formula	system	method	remark	result
NH3* → NH2* + H* on Mo(110) precovered with 8.9 Cl/nm²	supercell area of 1.12 nm²	optB88-vdW//rev-vdW-DF2	the same calculation in rev-vdW-DF2 missed its lab check on clean surfaces' barriers; the barrier may be too high, as the path starts above the reactants' lowest state	transition-state energy referenced to the vapor-phase reactant 0.93 eV; change in transition-state energy from the clean surface, with both energies relative to the gas 1.23 eV
RuO2* → RuO* + O* on Ru(0001) precovered with 5.9 N/nm²	supercell area of 1.02 nm²	rev-vdW-DF2	this method missed its lab check on clean surfaces' barriers; any barrier to entering the layer is left out	transition-state energy referenced to the vapor-phase reactant -3.63 eV
reaction Rh(cod)(Cp)* → Rh(cod)* + (Cp)* on Rh(111) precovered with 5.1 O per nm²	1.57 nm² cell, cod: 1,5-cyclooctadiene	optB88-vdW//rev-vdW-DF2	the same calculation in rev-vdW-DF2 missed its lab check on clean surfaces' barriers; any barrier to entering the layer is left out; the saddle is mainly another motion than the bond's breaking	transition-state energy referenced to the vapor-phase reactant -1.05 eV